According to DFT-PBEsol, YAlN2 (space group R3m) has a mass density of 4.252 g/cc, a ⟨d$_{NN}$⟩ of 1.989 angstrom, an a of 3.378 angstrom, a lattice constant c of 17.06 angstrom and a mean bond length between the Y site and its 4 nearest neighbours of 2.194 angstrom.